Simulation summary

amorphous oxide with a metal composition of In:Ga:Zn = 1:1:2, Ga atom (neighbours O at 1.85, 1.86 and 1.86 Å; H at 1.58 Å; nearest metal Zn at 2.89 Å; 1.58 Å from the defect) at interstitial H (charge -1; as H on metal; nearest metals Ga at 1.6 Å, Zn at 2.1 Å, Zn at 3.0 Å, In at 3.2 Å and Zn at 3.3 Å) / HSE06 ΔSCF on r2SCAN geometries (remark: not checked against measurements; a learned potential made the glass; usually not the lowest form at this charge; includes a lasting rearrangement of the glass; without the cell's charged background, about 0.2 eV higher per unit of positive charge) / Ga 2p core-level binding energy shift relative to the Ga average in the defect-free film: -0.21 eV
a-InGaZnO4 obtained at a quenching rate of 3 K ps⁻¹, Ga atom (neighbours O at 1.83, 1.90, 1.95 and 2.05 Å; H at 1.70 Å; nearest metal Zn at 2.90 Å; 1.7 Å from the defect) at interstitial H (charge -1; as H on metal; nearest metals Ga at 1.7 Å, Zn at 1.9 Å, Ga at 2.4 Å, Ga at 2.6 Å and Ga at 3.2 Å) / HSE06 ΔSCF on r2SCAN geometries (remark: not checked against measurements; a learned potential made the glass; usually not the lowest form at this charge; without the cell's charged background, about 0.2 eV higher per unit of positive charge) / Ga 2p core-level binding energy shift relative to the Ga average in the defect-free film: -0.25 eV
zinc-blende GaAs (space group F-43m), As on Ga's site next to O on As's site, charge +1, atom: Ga with 1 O at 2.00 Å and 3 As at 2.44 to 2.51 Å, 2.0 Å from the defect / r2SCAN ΔSCF (remark: such values missed their lab check, which had only other elements; one k-point can split like atoms by about 0.3 eV) / Ga 2p core-level binding energy shift from the defect-free crystal: 0.57 eV / Ga 2p initial-state CLS vs. defect-free bulk: 0.38 eV / ΔEB(Ga 2p) due to final-state effects (vs. the pristine host): 0.19 eV
amorphous In-Ga-Zn oxide (In:Ga:Zn = 2:1:3), Ga atom (neighbours O at 1.82, 1.86, 1.91, 2.06 and 2.15 Å; nearest metal Zn at 2.66 Å), defect-free, quenched sample 2 / LAK ΔSCF on r2SCAN geometries (remark: not checked against measurements; a learned potential made the glass) / Ga 2p core-level binding energy shift relative to the Ga average in the defect-free film: -0.11 eV
amorphous Ga2O3, Ga atom (neighbours O at 1.82, 1.84, 1.86 and 1.91 Å; nearest metal Ga at 2.97 Å; 2.85 Å from the defect) at an O vacancy (charge +2; the missing O was bonded to 3 Ga; nearest metals Ga at 2.6 Å, Ga at 2.8 Å, Ga at 2.8 Å, Ga at 3.0 Å and Ga at 3.2 Å) / LAK ΔSCF on r2SCAN geometries (remark: not checked against measurements; a learned potential made the glass; without the cell's charged background, about 0.2 eV higher per unit of positive charge) / Ga 2p core-level binding energy shift relative to the Ga average in the defect-free film: 0.58 eV
In-Ga-O in the amorphous phase (In:Ga at. ratio 1:1), Ga atom (neighbours O at 1.80, 1.86 and 1.89 Å; H at 1.62 Å; nearest metal Ga at 2.83 Å; 1.62 Å from the defect) at an O vacancy holding one H (charge -1; as H on metal; the missing O was bonded to 1 In and 2 Ga; nearest metals Ga at 1.9 Å, Ga at 2.0 Å, In at 2.2 Å, In at 3.1 Å and Ga at 3.2 Å) / HSE06 ΔSCF on r2SCAN geometries (remark: not checked against measurements; a learned potential made the glass; it may ionize in a larger cell; metals trap two of the electrons, and in HSE06 such forms are almost never as stable as charge +1; without the cell's charged background, about 0.2 eV higher per unit of positive charge) / Ga 2p core-level binding energy shift relative to the Ga average in the defect-free film: -0.12 eV
In-Ga-O in the amorphous phase (In:Ga at. ratio 2:1), Ga atom (neighbours O at 1.81, 1.85, 1.85 and 1.99 Å; nearest metal In at 3.05 Å; 2.32 Å from the defect) at an O vacancy (charge +2; the missing O was bonded to 1 In and 2 Ga; nearest metals Ga at 2.3 Å, Ga at 2.4 Å, In at 2.4 Å, Ga at 3.1 Å and Ga at 3.1 Å) / LAK ΔSCF on r2SCAN geometries (remark: not checked against measurements; a learned potential made the glass; the structure isn't a minimum in HSE06; includes a lasting rearrangement of the glass; without the cell's charged background, about 0.2 eV higher per unit of positive charge) / Ga 2p core-level binding energy shift relative to the Ga average in the defect-free film: 0.62 eV
amorphous In-Ga-Zn oxide (In:Ga:Zn = 2:3:1), Ga atom (neighbours O at 1.84, 1.87 and 1.94 Å; H at 1.61 Å; nearest metal Ga at 2.96 Å; 1.61 Å from the defect) at an O vacancy holding one H (charge +1; as H on metal; the missing O was bonded to 1 In and 2 Ga; nearest metals Ga at 1.7 Å, In at 2.0 Å, Ga at 2.8 Å, Ga at 2.9 Å and Ga at 3.3 Å) / LAK ΔSCF on r2SCAN geometries (remark: not checked against measurements; a learned potential made the glass; without the cell's charged background, about 0.2 eV higher per unit of positive charge) / Ga 2p core-level binding energy shift relative to the Ga average in the defect-free film: 0.21 eV
Ga-Zn-O in the amorphous phase (Ga:Zn at. ratio 5:1), Ga atom (with a share of the trapped electrons; neighbours O at 1.85, 1.97 and 2.01 Å; nearest metal Ga at 2.58 Å; 1.45 Å from the defect) at an O vacancy (charge 0; the missing O was bonded to 3 Ga; nearest metals Ga at 1.4 Å, Ga at 1.5 Å, Ga at 2.1 Å, Ga at 3.2 Å and Ga at 3.3 Å) / LAK ΔSCF on r2SCAN geometries (remark: not checked against measurements; a learned potential made the glass) / Ga 2p core-level binding energy shift relative to the Ga average in the defect-free film: -0.21 eV
Ga-Zn-O in the amorphous phase (Ga:Zn at. ratio 2:1), Ga atom (neighbours O at 1.85, 1.93, 2.02 and 2.03 Å; H at 1.61 Å; nearest metal Ga at 2.72 Å; 1.61 Å from the defect) at an O vacancy holding one H (charge +1; as H on metal; the missing O was bonded to 3 Ga; nearest metals Ga at 1.9 Å, Ga at 2.4 Å, Ga at 2.6 Å, Ga at 3.0 Å and Zn at 3.3 Å) / r2SCAN ΔSCF (remark: not checked against measurements; a learned potential made the glass; includes a lasting rearrangement of the glass; without the cell's charged background, about 0.2 eV higher per unit of positive charge) / Ga 2p core-level binding energy shift relative to the Ga average in the defect-free film: -0.98 eV
amorphous oxide with a metal composition of In:Ga:Zn = 1:3:2, Ga atom (with a share of the trapped electrons; neighbours O at 1.84, 1.85 and 1.89 Å; nearest metal Ga at 2.87 Å; 1.67 Å from the defect) at an O vacancy (charge 0; the missing O was bonded to 2 Ga and 1 Zn; nearest metals Ga at 1.6 Å, Ga at 1.7 Å, Zn at 1.8 Å, Ga at 3.7 Å and Zn at 3.9 Å) / HSE06 ΔSCF on r2SCAN geometries (remark: not checked against measurements; a learned potential made the glass) / Ga 2p core-level binding energy shift relative to the Ga average in the defect-free film: -0.31 eV
amorphous In-Ga-Zn oxide (In:Ga:Zn = 4:2:3), Ga atom (with a share of the trapped electrons; neighbours O at 1.86, 1.89 and 1.90 Å; nearest metal In at 2.69 Å; 1.5 Å from the defect) at an O vacancy (charge 0; the missing O was bonded to 1 In, 1 Ga and 1 Zn; nearest metals Ga at 1.5 Å, In at 1.7 Å, Zn at 2.3 Å, In at 3.2 Å and Zn at 3.4 Å) / HSE06 ΔSCF on r2SCAN geometries (remark: not checked against measurements; a learned potential made the glass) / Ga 2p core-level binding energy shift relative to the Ga average in the defect-free film: -0.07 eV